When orthorhombic Ca$_{3}$CdO$_{2}$S$_{2}$ (Pmm2) is calculated with r2SCAN, the average volume per atom is 19 Å3/atom.
When Mn substituting for Si in A15 Mo3Si (Pm-3n) (1 in 8) is calculated with PBEsol, the substitution energy E$_{sub}$ is 1.8 eV.
When a neutral S-on-Se antisite (site 1 of 3) in TaW3S5Se3 (Cm) (24-atom cell, from the pure elements) is calculated with r2SCAN+SOC (remark: doubtful: it includes the strain energy of another functional's geometry), the formation enthalpy is -0.5 eV.
When a (10-10) surface slab of TiV$_{2}$ (about 13 Å thick, with Ta for the outermost V) is calculated with SOGGA, the electronic DOS in a window of about ±0.2 eV centered on the Fermi energy is 1.674 states/eV per atom.
We ran PBEsol on a (100) surface slab of SrIrNiSb$_{2}$ (about 11 Å thick (on the ordered crystal's own axes)) and found that its a-axis length is 4.548 Å, its b is 10.25 Å, its avg. NN distance r$_{NN}$ is 2.658 Å and its thickness between the outermost atoms is 9.707 Å.
When the (001) surface of Ta4WC5 (I4/mmm) (11.0 Å film) is calculated with HSE06 (remark: doubtful: it includes the strain energy of another functional's geometry), the γ$_{surf}$ is 1.7 J/m2.
We ran LDA on CaScCu2Ge2 (P-3m1) and found that its electronic DOS in a window of about ±0.4 eV centered on the Fermi energy is 0.363 states/eV per atom.
When Cu substituting for Ni in RhPt9Ni2 (P4/mmm) (1 in 8) is calculated with SevenNet-0 (machine-learned potential), the substitution energy E$_{sub}$ is -0.2 eV.
We ran PBEsol on Mn3Fe4Co2Ni (Pmmm) (remark: doubtful) and found that its average volume per atom is 10 Å3/atom.
When the tetragonal LaRu$_{2}$Si$_{2}$N(100) surface (I4/mmm) (6.1 Å film) is calculated with r2SCAN, the electron work function is 4.2 eV.
When $\mathrm{Ag_{Al}}$ in rhombohedral perovskite BiAlO$_{3}$ (1 in 8) is calculated with GW (G0W0 from r2SCAN), the calculated HOMO-LUMO gap is 2.096 eV.
We ran r2SCAN+SOC on the rhombohedral AuIn$_{4}$Sb(11-20) surface (R-3m) (6.9 Å film) (remark: doubtful: it includes the strain energy of another functional's geometry) and found that its γ$_{surf}$ is 0.5 J/m2.